Sn8CdAu in #21, (010) surface, 17.7 Å thick film
functional: LDA
remark: doubtful
electronic DOS in a window of about ±0.2 eV centered on the Fermi energy: 0.381 states/eV per atom

Ca2N in #166, C-on-N substitution (C_N), 25% C doping
functional: PBE
electronic DOS in a window of about ±0.4 eV centered on the Fermi energy: 0.417 states/eV per atom

Ga2Fe6C in #123
functional: AM05
electronic DOS in a window of about ±0.4 eV centered on the Fermi energy: 0.867 states/eV per atom
spin polarization near the Fermi level: -44.47 %
maximum local spin moment: 1.960 μ_B

CrNaSe2 in #166, (11-20) surface, 5.7 Å thick film
functional: SevenNet-0 (machine-learned potential)
γ_surf: 0.56 J/m^2